Simulation summary

Task: estimate the r²SCAN ΔSCF on r²SCAN+rVV10 geometries result for a surface As atom (bonded to 3 Ga, and to Sn of the adsorbate; 0.4 Å below the adsorbate-free surface's top heavy atom) beside intact adsorbed Sn(NMe2)4 on bare, unpassivated (110) GaAs (0.74 nm⁻² coverage) (remark: its lab check passed, but had no case like this; partly dissociated, with a bond stretched by over 18%).
Answer: As 3d5/2 binding energy shift relative to the substrate peak -0.07 eV, initial-state contribution to the substrate-referenced arsenic 3d5/2 binding-energy shift -0.14 eV and screening component of the substrate-referenced arsenic 3d5/2 binding-energy shift 0.07 eV